Computed values

According to r2SCAN, Ga3Al3AsSb5 (No. 6) has a lattice parameter a of 7.449 Å, a cell parameter along the b axis of 4.298 Å and a unit-cell edge length c of 10.52 Å.
At the r2SCAN level, Ag-site In in intermetallic Au2Ag (No. 70) (1 out of 8) shows a lattice parameter a of 5.835 Å, a cell parameter along the b axis of 5.832 Å, a unit-cell edge length c of 24.77 Å, a mean distance between the dopant and its 12 nearest neighbours of 2.931 Å and a volumetric strain based on volume per atom of 0.660 %.
At the PBEsol level, Al-site Cd (next to 6 Al and 8 Fe) in intermetallic Fe2NiAl3 (No. 123) (1 out of 12) shows a lattice parameter a of 2.882 Å, a unit-cell edge length c of 8.527 Å, a mean distance between the dopant and its 14 nearest neighbours of 2.683 Å and a volumetric strain based on volume per atom of 2.346 %.
At the r2SCAN level, intermetallic Ag4Al3 (No. 71) shows a lattice parameter a of 3.019 Å, a cell parameter along the b axis of 3.847 Å and a unit-cell edge length c of 19.70 Å.
At the r2SCAN level, vanadium-site Pb in Cr3Si-type V3Pt (1 out of 24) shows a lattice parameter a of 4.820 Å, a mean distance between the dopant and its 14 nearest neighbours of 2.881 Å and a volumetric strain based on volume per atom of 2.314 %.
According to r2SCAN, Ga4PAs2Sb (No. 115) has a lattice parameter a of 4.059 Å and a unit-cell edge length c of 11.45 Å.
At the r2SCAN level, Ag-site Zn (site 4 of 5) in intermetallic Ag5CuAl4 (No. 6) (1 out of 20) shows a lattice parameter a of 2.868 Å, a cell parameter along the b axis of 4.505 Å, a unit-cell edge length c of 12.29 Å, a mean distance between the dopant and its 12 nearest neighbours of 2.816 Å and a volumetric strain based on volume per atom of -0.443 %.
At the PBEsol level, intermetallic TaIrCo4 (No. 216) shows a lattice parameter a of 6.584 Å.
At the r2SCAN level, Ge-site Al in Ca2GeS4 (No. 40) (1 out of 4) shows a lattice parameter a of 9.475 Å, a cell parameter along the b axis of 9.892 Å, a unit-cell edge length c of 6.915 Å, a mean distance between the dopant and its 4 nearest neighbours of 2.252 Å and a volumetric strain based on volume per atom of -0.518 %.
At the r2SCAN level, Ga-site Hg (site 5 of 6) in Ga6NP3As2 (No. 6) (1 out of 12) shows a lattice parameter a of 6.635 Å, a cell parameter along the b axis of 3.821 Å, a unit-cell edge length c of 9.384 Å, a mean distance between the dopant and its 4 nearest neighbours of 2.506 Å and a volumetric strain based on volume per atom of 2.333 %.
At the r2SCAN level, S-site Br (site 2 of 3) in BeZn5S3Se3 (No. 8) (1 out of 9) shows a lattice parameter a of 16.80 Å, a cell parameter along the b axis of 3.862 Å, a unit-cell edge length c of 7.841 Å, a mean distance between the dopant and its 4 nearest neighbours of 2.622 Å and a volumetric strain based on volume per atom of 2.333 %.
At the r2SCAN level, Y-site Ti in Y2C3N6 (No. 167) (1 out of 8) shows a lattice parameter a of 6.353 Å, a unit-cell edge length c of 29.62 Å, a mean distance between the dopant and its 6 nearest neighbours of 2.171 Å and a volumetric strain based on volume per atom of -3.429 %.
According to HSE06, Cu2InAlS3Te (No. 1) has a lattice parameter a of 5.628 Å, a cell parameter along the b axis of 5.622 Å, a unit-cell edge length c of 6.853 Å, a calculated density of 4.637 g/cm^3, a mean nearest-neighbour distance of 2.356 Å and a mean interatomic distance between tellurium and its 4 nearest neighbouring atoms of 2.622 Å.
According to r2SCAN, Se-site Bi (site 2 of 4) in a sheet of WMo2Se4Te2 (1 out of 12) has a lattice parameter a of 3.416 Å, a cell parameter along the b axis of 17.62 Å, a separation of the outermost nuclei along the surface normal of 3.809 Å, a mean distance between the dopant and its 3 nearest neighbours of 2.885 Å and a ΔA_atom/A_atom of 0.407 %.
At the PBEsol level, EuMoO4Cl (No. 12) shows a lattice parameter a of 10.41 Å, a cell parameter along the b axis of 7.381 Å and a unit-cell edge length c of 6.878 Å.
At the r2SCAN level, intermetallic Ti3Ru2Cu (No. 123) shows a lattice parameter a of 3.065 Å and a unit-cell edge length c of 9.178 Å.
According to r2SCAN, yttrium scandium indium nitride (Y3Sc2InN6) (No. 164) has a lattice parameter a of 3.351 Å and a unit-cell edge length c of 16.29 Å.
At the r2SCAN level, Pt-site Ga in intermetallic Pt2Cu3 (No. 84) (1 out of 12) shows a lattice parameter a of 5.860 Å, a unit-cell edge length c of 3.804 Å, a mean distance between the dopant and its 12 nearest neighbours of 2.663 Å and a volumetric strain based on volume per atom of -0.273 %.
According to r2SCAN, Te-site Bi (site 2 of 4) in BaCu6SeTe6 (No. 3) (8.33% Bi-doped) has a lattice parameter a of 6.975 Å, a cell parameter along the b axis of 6.985 Å, a unit-cell edge length c of 7.011 Å, a mean distance between the dopant and its 3 nearest neighbours of 2.716 Å and a volumetric strain based on volume per atom of 0.174 %.
At the r2SCAN level, intermetallic Ag4Zn2Al (No. 65) shows a lattice parameter a of 6.886 Å, a cell parameter along the b axis of 8.410 Å and a unit-cell edge length c of 4.094 Å.
According to r2SCAN+D3(BJ), Al2B4N5P (P1) has a lattice parameter a of 4.879 Å, a cell parameter along the b axis of 4.879 Å and a unit-cell edge length c of 6.970 Å.
According to HSE06, Sn-site Rh in lanthanum stannate pyrochlore (1 out of 8) has a lattice parameter a of 10.67 Å, a mean distance between the dopant and its 6 nearest neighbours of 2.019 Å and a volumetric strain based on volume per atom of -0.897 %.
At the HSE06 level, InGa7AsP7 (No. 6) (mid pair) shows a lattice parameter a of 7.848 Å, a cell parameter along the b axis of 7.851 Å, a unit-cell edge length c of 11.08 Å and a minimum distance between the two arsenic atoms of 5.489 Å.
At the r2SCAN level, V substituting for Nb in TaNb2W4Mo (Pmmm) (1 in 8) shows a lattice parameter a of 4.517 Å, a cell parameter along the b axis of 4.531 Å, a unit-cell edge length c of 6.403 Å, a mean distance between the dopant and its 8 nearest neighbours of 2.742 Å and a volumetric strain based on volume per atom of -0.805 %.